Relaxed structures from a DFT study of the reaction NH3* → NH2* + H* on Mo(321) precovered with 6.3 I per nm²

They can include metastable forms and reference structures, such as a clean host or a free molecule. Learned potentials proposed many of the starting structures, and made any amorphous part.

A slab (I7Mo66), relaxed in rev-vdW-DF2 with the first 30 atoms held:
73
Lattice="9.9571 0 0 -1.9914 11.1768 0 0 0 25" pbc="T T F"
Mo 0 0 6
Mo 7.966 1.863 6
Mo 5.974 3.726 6
Mo 3.983 5.588 6
Mo 1.991 7.451 6
Mo 0 9.314 6
Mo 2.987 0.532 6.841
Mo 0.996 2.395 6.841
Mo 8.961 4.258 6.841
Mo 6.97 6.121 6.841
Mo 4.978 7.983 6.841
Mo 2.987 9.846 6.841
Mo 5.974 1.065 7.683
Mo 3.983 2.927 7.683
Mo 1.991 4.79 7.683
Mo 0 6.653 7.683
Mo 7.966 8.516 7.683
Mo 5.974 10.379 7.683
Mo 8.961 1.597 8.525
Mo 6.97 3.46 8.525
Mo 4.978 5.322 8.525
Mo 2.987 7.185 8.525
Mo 0.996 9.048 8.525
Mo -0.996 10.911 8.525
Mo 3.983 0.266 9.366
Mo 1.991 2.129 9.366
Mo 0 3.992 9.366
Mo 7.966 5.854 9.366
Mo 5.974 7.717 9.366
Mo 3.983 9.58 9.366
Mo 6.982 0.796 10.221
Mo 4.991 2.665 10.206
Mo 3.019 4.524 10.215
Mo 1.03 6.38 10.223
Mo -0.974 8.239 10.204
Mo 6.985 10.112 10.215
Mo 0.045 1.297 11.048
Mo 8.004 3.161 11.04
Mo 6.022 5.031 11.082
Mo 4.036 6.914 11.057
Mo 2.034 8.779 11.063
Mo 0.034 10.623 11.059
Mo 3.007 1.856 11.903
Mo 1.011 3.699 11.892
Mo -0.976 5.568 11.899
Mo 7.003 7.442 11.873
Mo 5.01 9.302 11.89
Mo 2.99 11.174 11.91
Mo 7.982 0.465 12.748
Mo 4.037 4.245 12.746
Mo 2.017 6.076 12.704
Mo 0.012 7.948 12.747
Mo 7.998 9.809 12.743
Mo 6.014 2.349 12.762
Mo 0.977 1.021 13.496
Mo 8.989 2.877 13.459
Mo 7.061 4.827 13.482
Mo 4.969 6.698 13.502
Mo 2.977 8.512 13.472
Mo 1.006 10.439 13.541
Mo 3.895 1.632 14.301
Mo 1.978 3.459 14.289
Mo -0.005 5.304 14.265
Mo 7.895 7.239 14.309
Mo 6.009 8.971 14.286
Mo 3.98 10.891 14.344
I 1.13 7.606 15.458
I 6.359 2.28 15.594
I 3.911 5.088 15.626
I 0.235 2.089 16.04
I 1.457 11.063 16.401
I 8.06 5.602 16.538
I 5.297 9.78 16.758
